DFT results

PtAu2Ga3 [C2] / RPBE (remark: doubtful: it includes the strain energy of another functional's geometry) / energy of mixing from AuGa and PtGa in the Amm2 structure: 21.73 meV/atom